Computed values

- InGaScAlO6 (Cm), -1.5% uniaxial strain along [010]: DFT-PBE calculated band gap 2.2 eV
- Cu2ZnTiS4 (I-42m): DFT-r2SCAN calculated band gap 0.8 eV
- ceria (CeO2) (Fm-3m), under biaxial strain of +2% in the (111) plane: r2SCAN0 calculated band gap 4.5 eV [experimental value: unstrained CeO2 (Fm-3m): band gap = 3.2 eV (approximate value)]
- ordered Ta0.25Nb0.75Se2 (P2/m), under biaxial strain of +1.5% in the (100) plane: GFN1-xTB (tight binding) calculated band gap 0.0 eV